Simulation summary

Crystal; Symmetry; Case; Functional; Remark; Highest zone-center phonon frequency [cm⁻¹]
CdZn3Te4; R3m; under uniaxial strain of +3% in the [11-20] direction; DFT-PBEsol; without LO-TO splitting; 191
CuC2NH2Br; P-1; under biaxial strain of +1.2% in the (010) plane; r²SCAN+D3(BJ); without LO-TO splitting; 3191
Ti2ZrNi4Sb4; I-42m; shear strain of +1.5% between the [100] and [001] directions; DFT-PBEsol; without LO-TO splitting; 279
Pd2CuIn; P4/mmm; -; DFT-PBEsol; without LO-TO splitting; 212
Ag3As11; Cm; -; DFT-PBEsol; without LO-TO splitting; 269
BaSiP2O8; C2/m; -; DFT-r2SCAN; without LO-TO splitting; 1215
MgHfN2; Pnma; -; DFT-r2SCAN; without LO-TO splitting; 751
V3Cu; Pm-3n; -; DFT (LDA); "doubtful; without LO-TO splitting"; 294
Al2NP; Pmn21; -; PET-MAD-S 1.6 (machine-learned potential); without LO-TO splitting; 635
YTeF; R-3m; -; DFT-r2SCAN; without LO-TO splitting; 414
MgNi2Cu3; P6/mmm; -; DFT-PBEsol; without LO-TO splitting; 361
ω-Zr; P6/mmm; -; DFT-r2SCAN; without LO-TO splitting; 157